Simulation summary

Q: What does rev-vdW-DF2//r2SCAN+rVV10 give for the etch step (*Si)2(*SiH)Si(CH3) + H2O(g) → (*Si)2Si(CH3)(OH) + *SiH2 (H2O breaking the Si-Si dimer bond) on H-terminated Si(100)-(2×1) (one H per dimer atom) (in-plane cell area of 1.18 nm²) (remark: not checked against measurements)?
A: The energy of adsorption before reaction (negative = favourable) is -0.18 eV and the E$_{rxn}$ (product minus isolated reactants) is -0.60 eV.

Q: What does HSE06 on r2SCAN+rVV10 geometries give for polar orthorhombic (Pca21) HfO2 with Y on 3.12% of the cation sites, Sc on 3.12% of the cation sites and compensating vacancies on 1.56% of the O sites (stress-free, one quasi-random Hf30YScO63 cell, uniform polarization reversal through the tetragonal structure)?
A: The computed band gap (at the transition state) is 5.58 eV.

Task: estimate the r2SCAN + T-matrix and Boltzmann transport result for F on C's site in 4H-SiC [P63mc] (4H polytype, hexagonal (h) C site, neutral, 1 unpaired electron, F relaxed off the site, averaged over directions) (remark: this method missed its lab check; leaves out scattering by the defect's spin or reorientation; may not be converged in the phonon mesh; rough, as a distortion around the defect is nearly unstable).
Answer: phonon thermal conductivity at 300 K and a defect density of 1 × 10¹⁷ cm⁻³ 425 W m⁻¹ K⁻¹, lattice component of the thermal conductivity at 300 K with 1 × 10¹⁸ defects per cm³ 401 W m⁻¹ K⁻¹, κ$_{L}$ at 300 K with 1 × 10¹⁹ defects/cm³ 301 W m⁻¹ K⁻¹ and lattice thermal conductivity at 300 K for a defect concentration of 1 × 10²⁰ cm⁻³ 152 W m⁻¹ K⁻¹

Q: What does LDA on PBEsol geometries give for randomly distributed H interstitials in RuAl [Pm$\bar{3}$m, cubic] (N$_{defects}$/N$_{sites}$ = 11.8/100)?
A: The N(E$_{F}$) is 0.66 states/(eV atom).

Task: estimate the r²SCAN result for Co at the symmetric tilt GB in hcp Ru with boundary plane (10$\bar{1}$3) and tilt axis [1$\bar{2}$10] (dopant on Ru site, 1.5 dopant atoms/nm²).
Answer: minimum Co-Ru internuclear distance 2.47 Å, Bader charge of the Co solute 0.20 e and increase in normal expansion over the pure, solute-free grain boundary -0.02 Å

Task: estimate the LAK on r2SCAN geometries result for an O atom (bonded to 2 In and 1 Ga at 1.86 to 2.16 Å) in a-InGaZnO$_{4}$ (low density, 5.24 g/cc) (defect-free, melt-quenched sample 6) (remark: such values missed their lab check; a learned potential made the glass).
Answer: ¹⁷O quadrupolar coupling constant C_Q 3.91 MHz

Q: What does HSE06 on r2SCAN+rVV10 geometries give for Ce-doped tetragonal ZrO$_{2}$ (P42/nmc) with 37.5% of the cation sites substituted (fully relaxed, single Zr$_{20}$Ce$_{12}$O$_{64}$ SQS) (remark: not checked against measurements)?
A: The computed band gap (counting any defect levels) is 3.86 eV.

Q: What does transition-state theory on rev-vdW-DF2//r2SCAN+rVV10 (no better than guessing on published processes) give for the initial uptake of tetrakis(tert-butoxo)hafnium after the inhibitor (dimethylamino)trimethylsilane (100 Pa; a layer with a one-molecule gap in each cell wherever it stays) on clean Cu(111) surface versus an a-SiO$_{2}$ surface with 4.1 OH groups per nm² (precursor partial pressure 10 Pa) (remark: this method missed its lab check on sticking probabilities; first steps on ideal surfaces, not a film's selectivity; one patch of a glass that a learned potential made; the limits are for a further step that takes 1 s or no time; the slab has a lower form; this approach missed its lab check on selectivity; uptake on SiO2 may be too high)?
A: The lower limit of log10 of the uptake-rate ratio Cu(111)/SiO$_{2}$ at 250 °C is 2.5 and the log10(uptake rate on Cu(111) / uptake rate on SiO$_{2}$) at 250 °C, upper limit is 5.4.

Task: estimate the ωB97M-V/SMD//B3LYP-D4 with 12 explicit outer waters result for the aqueous [NiCl$_{3}$(H$_{2}$O)$_{3}$] complex (doublet state, octahedral geometry) (remark: spin-contaminated).
Answer: total charge on the outer waters from IAO population analysis 0.25 e

Task: estimate the rev-vdW-DF2 result for CH$_{2}$CHCHCHCHCH* on Cu(111).
Answer: net adsorbate charge (Bader partitioning of the electron density) -0.59 e, work function change upon adsorption at one adsorbate per 0.9 nm² -0.97 eV and upper end of the adsorbate's harmonic vibrational spectrum 3130 cm^-1

Task: estimate the GGA-PBEsol result for rock-salt YAs [Fm$\bar{3}$m, cubic] (DFT-r2SCAN optimised crystal structure).
Answer: ρλ at constant λ 61.6 ×10⁻¹⁶ Ω m²

Task: estimate the r²SCAN result for a substitutional gallium impurity at the silicon site paired with a hydrogen interstitial defect in quartz (SiO$_{2}$) [P3$_{2}$21, trigonal] (total spin moment of 1 μB in the -1 charge state and 0 μB in the -2 charge state, with a metastable structure in the -2 charge state) (remark: it has rearranged away from the named sites; one charge is never the lowest (negative U); the pair isn't bound at some charges; this method missed its lab check).
Answer: charge-state transition level (-2/-1) referenced to the VBM 5.76 eV and charge-state transition level (-2/-1) under the CBM 0.85 eV

Task: estimate the rev-vdW-DF2 result for solid Ga2(C8H15N2)2(Et)4 (C8H15N2 has SMILES CCC(C)N=C1CCC[N-]1) (molecular solid, P21/c, 2 f.u. per primitive cell, assumed isostructural with the aluminum analogue).
Answer: ρ 1.342 g/cm³, unique-axis length 19.351 Å and wavenumber of the softest optical mode at Γ 28 cm^-1

Task: estimate the ωB97M-V//r2SCAN+rVV10 result for the reaction La* + 3 F* + 2 Al(CH3)3(g) → La vacancy + LaF(CH3)2(g) + 2 AlF(CH3)2(g) at a top La atom (originally bonded to 9 F) on (0001) surface of LaF$_{3}$ (cell area 1.33 nm²) (remark: r2SCAN+rVV10 missed its lab check on which materials etch).
Answer: energy of the overall reaction per atom removed 7.96 eV

Task: estimate the r2SCAN+rVV10 result for a vacancy of oxygen at the 180-degree domain wall on (100) in polar orthorhombic (Pca21) HfO$_{2}$ (with the tetragonal pattern reversed and the polar layers in register, charge +2, defect at (0.25, 0.25, 0.25) of the non-polar parent's cell, 4-fold O site, one defect per 51 Å² of wall) (remark: not checked against measurements; the wall slides freely from some places; uncorrected for its images' field, which can attract the wall).
Answer: trapping energy of the defect at the domain wall, positive if attractive 0.335 eV

Q: What does r2SCAN ΔSCF on r2SCAN+rVV10 geometries give for a Cl atom (in Cl2Si; bonded to Si; one of 2 alike) of reacted SiCl4 (split into Cl2Si (on O) and 2 × Cl (on Al)) on bare amorphous Al2O3 (coverage 0.90 per nm²) (remark: not checked against measurements; one small patch, and a learned potential made the glass; other products may be lower)?
A: The ΔE$_{B}$(Cl 2p3/2) relative to Si-bonded Cl in SiCl$_{4}$ gas is -0.20 eV, the initial-state component of the Cl 2p3/2 binding energy shift with respect to Cl bound to Si in gaseous SiCl$_{4}$ is 0.50 eV and the screening term in ΔE$_{B}$(Cl 2p3/2) relative to Si-bound Cl in SiCl$_{4}$(g) is -0.70 eV.